MgZn7O8 (C2), neutral Li interstitial, 32-atom cell, from the pure elements by DFT-PBEsol → defect formation energy -0.5 eV
triclinic Sn2Si4C3Ge3 (P1, triclinic), neutral Sn_Ge (next to 3 Si and 1 Sn), 24-atom cell, from the pure elements by r²SCAN+SOC (remark: doubtful: it includes the strain energy of another functional's geometry) → defect formation energy 1.1 eV
triclinic TiMo3S6Te2 (P1, triclinic), neutral V_S (site 5 of 6), 24-atom cell, from the pure elements by DFT (LDA) (remark: doubtful: it includes the strain energy of another functional's geometry) → defect formation energy 4.1 eV
tetragonal Zr2Nb2Pd (I4/mmm, tetragonal), neutral V_Zr, 25-atom cell, from the pure elements by SevenNet-l3i5 (machine-learned potential) → defect formation energy 2.6 eV
rhombohedral Y3Zr3TaN8 (R-3m, rhombohedral), neutral Ta_Zr, 30-atom cell, from the pure elements by OFR2 (remark: doubtful: it includes the strain energy of another functional's geometry) → defect formation energy 1.6 eV
In3GaAs4 (R3m), neutral H interstitial, 48-atom cell, from the pure elements by DFT-PBEsol (remark: doubtful) → defect formation energy 1.0 eV
ZrTi2SnSe8, neutral V_Ti in a sheet, 24-atom cell, from the pure elements by PET-OMat-S (machine-learned potential) → defect formation energy 4.2 eV
rhombohedral Sc8C3Se4O (R-3m, rhombohedral), neutral H_i, 32-atom cell, from the pure elements by PET-OMat-S (machine-learned potential) → defect formation energy 0.3 eV
tetragonal ordered In0.4Al0.6As0.8Sb0.2 (I-4m2, tetragonal), neutral V_As (site 1 of 2), 30-atom cell, from the pure elements by DFT-PBEsol → defect formation energy 3.0 eV
monoclinic ordered Sc0.125Ga0.125Al0.75N (Pm, monoclinic), neutral Ga_Al (site 2 of 6), 32-atom cell, from the pure elements by PET-OMat-S (machine-learned potential) → defect formation energy 1.9 eV
cubic Cu7Al (Fm-3m, cubic), neutral Al_Cu (next to 2 Al and 10 Cu), 32-atom cell, Cu-rich by DFT-PBEsol → defect formation energy 0.4 eV
rhombohedral Y4RuIr2 (R-3m, rhombohedral), neutral H_i, 28-atom cell, from the pure elements by SOGGA11 (remark: doubtful: it includes the strain energy of another functional's geometry) → defect formation energy -0.4 eV
monoclinic Au2Zn2Al (P2/c, monoclinic), neutral V_Zn (12-fold site), 30-atom cell, from the pure elements by r²SCAN+SOC (remark: doubtful: it includes the strain energy of another functional's geometry) → defect formation energy 0.9 eV
tetragonal TaNb2W5 (I4/mmm, tetragonal), neutral V_W (next to 4 Nb, 2 Ta and 2 W), 32-atom cell, from the pure elements by PET-MAD-S 1.6 (machine-learned potential) → defect formation energy 2.5 eV
monoclinic ordered CuGaSe0.5Te1.5 (C2, monoclinic), neutral Ga_Cu, 32-atom cell, from the pure elements by vdW-DF (remark: doubtful: it includes the strain energy of another functional's geometry) → defect formation energy 1.7 eV
cubic CsRbHgTe (F-43m, cubic), neutral Rb_Cs, 32-atom cell, from the pure elements by PBEsol+D3(BJ) (remark: doubtful: it includes the strain energy of another functional's geometry) → defect formation energy 0.2 eV
cubic MgPtTe (F-43m, cubic), neutral Mg_Pt, 24-atom cell, from the pure elements by PET-OMAD-S (machine-learned potential) → defect formation energy 1.6 eV
trigonal CaCu6Sb4 (P3, trigonal), neutral Sb_i, 33-atom cell, from the pure elements by DFT-PBEsol → defect formation energy 2.2 eV
Hf3ZrS4Se4 (P2/m), neutral Se vacancy (next to 1 Hf and 2 Zr), 24-atom cell, from the pure elements by HSE06+D3(BJ) (remark: doubtful: it includes the strain energy of another functional's geometry) → defect formation energy 4.2 eV
TiMoSeTe3 (P3m1), neutral Ti vacancy (site 2 of 2), 36-atom cell, from the pure elements by optB88-vdW (remark: doubtful: it includes the strain energy of another functional's geometry) → defect formation energy 2.8 eV
monoclinic TiAl7 (P2/m, monoclinic), neutral Al_Ti, 32-atom cell, Ti-rich by DFT-r2SCAN → defect formation energy 1.0 eV
Sn3Ge4 (Cm), neutral Sn vacancy (site 1 of 6), 42-atom cell, Ge-rich by DFT (LDA) (remark: doubtful: it includes the strain energy of another functional's geometry) → defect formation energy 1.7 eV
orthorhombic Zn3S2Te (Imm2, orthorhombic), neutral V_Te, 30-atom cell, from the pure elements by DFT-r2SCAN → defect formation energy 2.7 eV
beta-technetium trichloride, neutral V_Cl (site 2 of 2), 32-atom cell, Cl-rich by PET-OMAD-S (machine-learned potential) (remark: doubtful: it includes the strain energy of another functional's geometry) → defect formation energy 2.7 eV
triclinic ordered Cd2Sn2.5Ge0.5O8 (P-1, triclinic), neutral V_O (site 5 of 8), 26-atom cell, from the pure elements by WC (remark: doubtful: it includes the strain energy of another functional's geometry) → defect formation energy 2.5 eV
hexagonal Ti6GaSi (P-6m2, hexagonal), neutral V_Ti (site 1 of 2), 24-atom cell, from the pure elements by DFT-PBEsol → defect formation energy 1.8 eV
tetragonal LaIrSiP (P4/nmm, tetragonal), neutral Si_Ir, 32-atom cell, from the pure elements by vdW-DF2 (remark: doubtful: it includes the strain energy of another functional's geometry) → defect formation energy 2.7 eV
tetragonal ordered In0.75Ga0.25P (I-42m, tetragonal), neutral Cu_i, 32-atom cell, from the pure elements by r²SCAN+SOC (remark: doubtful: it includes the strain energy of another functional's geometry) → defect formation energy 2.0 eV
Sc3InS (Pm-3m), neutral In-on-S antisite, 40-atom cell, from the pure elements by r²SCAN+D3(BJ)-ATM (remark: doubtful) → defect formation energy 7.2 eV
tetragonal Mg3Si2 (P4/mbm, tetragonal), neutral Mg_i, 40-atom cell, Si-rich by DFT-PBEsol (remark: doubtful) → defect formation energy 1.6 eV
AgAl7 (R-3m), neutral H interstitial, 32-atom cell, Ag-rich by mBEEF (remark: doubtful: it includes the strain energy of another functional's geometry) → defect formation energy 0.8 eV
IrNi3Ge2 (Pmc21), neutral Ni vacancy (4-fold site), 24-atom cell, from the pure elements by optB88-vdW (remark: doubtful: it includes the strain energy of another functional's geometry) → defect formation energy 0.2 eV